Simulation summary

transition-state theory on HSE06-D3(BJ)//r²SCAN+rVV10 gives the reaction O-H* + HfCl4 → O-HfCl3* + HCl at a full inhibitor layer of (dimethylamino)trimethylsilane (bound by SiMe3(NMe2) + H* → SiC3H9* + C2H7N; 2.8 per nm²), less one molecule per cell, on a-SiO₂ with a surface OH coverage of 4.1 per nm² (1.45 nm² cell, gas at 10 Pa) (remark: not checked against measurements; one patch of a glass that a learned potential made; the slab has a lower form; with estimated vibrations) an Ea(from adsorbed state, 250 °C) in the Arrhenius rate law of 0.70 eV, a log10 of the forward rate constant from the adsorbed state (s⁻¹) at 250 °C of 6.4, a log kb (base 10, backward reaction, s⁻¹) at 250 °C of 10.7, an activation energy from the local Arrhenius slope for gaseous product desorption at 250 °C of 0.34 eV, a log10(k_des/s⁻¹) of the gaseous product at 250 °C of 12.4 and a log10 of the reactive sticking probability at 250 °C of -1.7.